Calculated properties

[r²SCAN] YTi2Al4 in I4/mmm, no. 139: electronic density of states near the Fermi level (within about 0.2 eV) = 0.894 states/eV per atom